{"formula": "Rh2Sn", "sg": "Pnma", "xc": "DFT (r2SCAN)", "intensity reflection coefficient at 450 nm [%]": 51, "intensity reflection coefficient at 550 nm [%]": 56, "intensity reflection coefficient at 633 nm [%]": 62, "intensity reflection coefficient at 650 nm [%]": 63}
{"formula": "CaIr2Si2", "sg": "P4/nmm", "xc": "DFT (r2SCAN)", "lightness in the CIE L*a*b* color space": 78, "a*": 1, "CIELAB b* (+ yellow, − blue)": 5, "C* (CIELAB color)": 5}